rhombohedral Ba2BiSbO6; r2SCAN (remark: without LO-TO splitting); highest zone-center phonon frequency: 684 cm⁻¹
Zn2TeS (I-42d); r2SCAN (remark: without LO-TO splitting); highest zone-center phonon frequency: 297 cm⁻¹
Bi2TeO6 (P21/c, no. 14); r²SCAN+D4 (remark: without LO-TO splitting); highest zone-center phonon frequency: 797 cm⁻¹
Hf2Cl7 (C2, no. 5); r²SCAN+rVV10 (remark: without LO-TO splitting); highest zone-center phonon frequency: 376 cm⁻¹
wurtzite-stannite Cu2CdSiSe4; r²SCAN+rVV10 (remark: without LO-TO splitting); highest zone-center phonon frequency: 417 cm⁻¹
Rb2Sr2W3O12 (C2, no. 5); r2SCAN (remark: without LO-TO splitting); highest zone-center phonon frequency: 945 cm⁻¹
Ti(SeO3)2 (Pa-3); HSE06 (remark: without LO-TO splitting); highest zone-center phonon frequency: 943 cm⁻¹
AgLuS2 (I41md, no. 109); r²SCAN+rVV10 (remark: without LO-TO splitting); highest zone-center phonon frequency: 302 cm⁻¹
CdClF (P4/nmm); r2SCAN (remark: without LO-TO splitting); highest zone-center phonon frequency: 390 cm⁻¹
TlBiS2 (P63/mmc, no. 194); r2SCAN (remark: without LO-TO splitting); highest zone-center phonon frequency: 248 cm⁻¹
CsAlF4 (P-62m); r2SCAN (remark: without LO-TO splitting); highest zone-center phonon frequency: 696 cm⁻¹
LiAlSiS4 (I-4, no. 82); r2SCAN (remark: without LO-TO splitting); highest zone-center phonon frequency: 532 cm⁻¹
CoAlV2O8 (P2); r2SCAN (remark: without LO-TO splitting); highest zone-center phonon frequency: 809 cm⁻¹
wurtzite BeS; r2SCAN (remark: without LO-TO splitting); highest zone-center phonon frequency: 609 cm⁻¹
LiSbTe2 (Fd-3m); r2SCAN (remark: without LO-TO splitting); highest zone-center phonon frequency: 205 cm⁻¹
NaLiZnCl4 (Pna21, no. 33); r²SCAN+rVV10 (remark: without LO-TO splitting); highest zone-center phonon frequency: 396 cm⁻¹
YCuTe2 (P3m1, no. 156); r²SCAN+rVV10 (remark: without LO-TO splitting); highest zone-center phonon frequency: 187 cm⁻¹
antifluorite Mg2Ge (Fm-3m); r²SCAN+rVV10 (remark: without LO-TO splitting); highest zone-center phonon frequency: 265 cm⁻¹
Li2HPO4 (P21, no. 4); r2SCAN (remark: without LO-TO splitting); highest zone-center phonon frequency: 3051 cm⁻¹
NaNbO2 (P63/mmc, no. 194); r2SCAN (remark: without LO-TO splitting); highest zone-center phonon frequency: 698 cm⁻¹
MgPH (C2, no. 5); r2SCAN (remark: without LO-TO splitting); highest zone-center phonon frequency: 2387 cm⁻¹
Ba2CaF6 (P-3m1, no. 164); r2SCAN (remark: without LO-TO splitting); highest zone-center phonon frequency: 382 cm⁻¹
BeCN2 (I-4m2, no. 119); HSE06 (remark: without LO-TO splitting); highest zone-center phonon frequency: 2170 cm⁻¹
PbGa2SiS6 (P1); r²SCAN+rVV10 (remark: without LO-TO splitting); highest zone-center phonon frequency: 566 cm⁻¹